PBE0-D3(BJ) run on gas-phase reaction TiBr(OMe)3 → Ti(OMe)3 + Br finished: length of the Ti-Br bond to the dissociating ligand before dissociation = 2.396 Å, total Wiberg-Mayer bond order to the dissociating ligand = 0.85, relaxed force constant of the dissociating bond = 176 N/m, atoms-in-molecules (AIM) charge on the leaving ligand in the reactant = -0.63 e, bond snapping energy (electronic, unrelaxed fragments) = 415 kJ/mol